DFT results

Calculations on 4H-KNbO3 (cell and ions fully relaxed at 0 GPa, P21) with r²SCAN+rVV10 (remark: not checked against measurements; the 4H hexagonal cell's phonons weren't tested) yield an average length of the bonds to potassium of 2.950 Å, an ECoN(K) of 11.5, an average length of the bonds to niobium of 1.950 Å and an ECoN(Nb) of 5.